First-principles data

Cs2Cu3FeF12 (P1) by r2SCAN+U -> volume 15.2 Å^3/atom